* Al2Ti2O7 (space group No. 15): rigid-ion Morse (force field) bulk modulus 107 GPa
* TiNi2Pt (space group P4/mmm): PET-OMat-S (machine-learned potential) volume 13 Å³/atom
* As2Se5 (space group No. 12): rev-vdW-DF2 density of states within about 0.2 eV of the Fermi level 0.067 states/eV per atom
* CaZrN2 (space group No. 166), at the lattice parameters of SrZrN2: BEEF-vdW lowest optical phonon at the zone centre (negative if imaginary) -95.39 cm⁻¹
* PbZrO3 (space group Amm2): WC electron effective mass 0.34 m_e
* TiFe4Ir (space group No. 216), +2.4% axial strain in the [001] direction: rVV10 computed band gap 0.0 eV
* SnPtS2Te2 (space group No. 10), ε_biax = +2.4% in the (001) plane, all other strains zero: rev-vdW-DF2 computed band gap 0.0 eV
* HfNb3Mo3Al (space group No. 146): MACE-MPA-0 (machine-learned potential) shear modulus (Hill average) 60.47 GPa, Young's modulus (Hill average) 162.7 GPa, elastic constant C11 250.1 GPa, elastic constant C12 129.9 GPa, elastic constant C13 145.8 GPa, elastic constant C33 229.1 GPa
* AgS2TaO7 (space group Cmcm): r2SCAN meta-GGA computed band gap 2.5 eV
* Hf2Co6C (space group No. 225): DFT (PBEsol) volume 11 Å³/atom
* YTeF (space group No. 194), +1.2% axial strain in the [11-20] direction: HSE06 hybrid DFT mean transverse strain -0.365 %
* TaTi3C2Ge2 (space group No. 25), -1.6% axial strain in the [001] direction: DFT (PBEsol) volume 14 Å³/atom
* ordered Sn0.5Ge2.5Pb (space group No. 25), -1.5% axial strain in the [001] direction: r2SCAN meta-GGA volume 28 Å³/atom
* ordered InP0.25Sb0.75 (space group No. 121): HSE06 hybrid DFT computed smallest direct gap 0.455 eV
* Mn2IrCo2AuAl2 (space group Imma): SevenNet-l3i5 (machine-learned potential) (remark: doubtful: it relaxed to a cell whose proportions differ from the given one's by over 8%) formation energy -0.3 eV/atom
* ZnAl2S2TeSe (space group No. 1): SevenNet-l3i5 (machine-learned potential) shear modulus (Hill average) 20.93 GPa, Young's modulus (Hill average) 53.47 GPa, Poisson's ratio (Hill average) 0.278, longitudinal speed of sound in a polycrystal 4.276 km/s, transverse speed of sound in a polycrystal 2.373 km/s, elastic Debye temperature 269.5 K